Simulation summary

crystal  system  theory  remark  A_iso(⁷⁵As) [MHz]  b(⁷⁵As) (anisotropic hf term, A∥ = a + 2b) [MHz]
gallium(III) arsenide  Pd-for-Ga substitution (Pd_{Ga}), charge -1, spin 1, about C3v symmetry, nucleus: As with 4 Ga at 2.45 to 2.47 Å, 6.18 Å from the atom with the most spin, mean of 6 alike  PBEsol on HSE06 geometries  the ground state is unsure; sensitive to the k-mesh; the isotropic part lacks core polarization; in a test radical the isotropic part was over 25% off the all-electron value  20.2  6.69